Crystal	Symmetry	Case	Theory	Remark	Result	lab value
TiMoN2	R-3m	-	DFT-PBE	-	density of states within about 0.2 eV of the Fermi energy 0.556 states/eV per atom; ⟨v_F⟩ 5.301 10⁵ m/s	-
TaSnSe4	P2/m	-	PBE+D3(BJ)	-	density of states within about 0.2 eV of the Fermi energy 0.421 states/eV per atom	-
VH	Fm-3m	on the lattice of NiH	DFT-PBE	-	density of states within about 0.2 eV of the Fermi energy 0.678 states/eV per atom; ⟨v_F⟩ 3.680 10⁵ m/s	-
hcp copper	-	+1% biaxial strain in the (0001) plane	DFT-PBEsol	-	density of states within about 0.2 eV of the Fermi energy 0.323 states/eV per atom; ⟨v_F⟩ 9.975 10⁵ m/s; strain energy 2.215 meV/atom; direction-averaged in-plane stress σ_ip (positive for tension) 3.007 GPa	-
LaPt2Si	R-3m	-	DFT-PBEsol	-	density of states within about 0.2 eV of the Fermi energy 0.454 states/eV per atom; ⟨v_F⟩ 6.182 10⁵ m/s	-
ScMnCo	Imma	+1.12% shear strain between [010] and [001]	DFT-PBEsol	not the ground state	density of states within about 0.2 eV of the Fermi energy 0.935 states/eV per atom; spin polarization P close to the Fermi level 7.24 %; largest local spin magnetic moment μ_spin 0.868 Bohr magnetons; strain energy 0.464 meV/atom; stress in shear 1.007 GPa	-
PtPdSi2	Pmn21	-	DFT (LDA)	-	density of states within about 0.2 eV of the Fermi energy 0.244 states/eV per atom	-
CuGaSSe	P3m1	+1% biaxial strain in the (11-20) plane	PBE+D3	-	density of states within about 0.2 eV of the Fermi energy 0.272 states/eV per atom; ⟨v_F⟩ 2.369 10⁵ m/s	-
Co2FeMg	Fm-3m	-	revPBE	-	density of states within about 0.2 eV of the Fermi energy 0.827 states/eV per atom; ⟨v_F⟩ 2.526 10⁵ m/s; spin polarization P close to the Fermi level -54.09 %; largest local spin magnetic moment μ_spin 2.689 Bohr magnetons	-
TiVZn6	P4/mmm	-	DFT-PBE	-	density of states within about 0.2 eV of the Fermi energy 0.673 states/eV per atom; arithmetic mean of the Voigt and Reuss shear moduli 52.40 GPa; Young's modulus (Voigt–Reuss–Hill average) 135.3 GPa; elastic stiffness c11 144.8 GPa; elastic stiffness c12 90.20 GPa; elastic stiffness c13 88.59 GPa	-
HfTa4C5	R-3m	-	DFT (LDA)	-	density of states within about 0.2 eV of the Fermi energy 0.271 states/eV per atom	-
CsCl-type cobalt aluminide	-	at 9 GPa	DFT-r2SCAN	-	density of states within about 0.2 eV of the Fermi energy 0.317 states/eV per atom; ⟨v_F⟩ 3.150 10⁵ m/s; melting point 2770 K	CoAl (Pm-3m) at ambient pressure: melting point 1918 K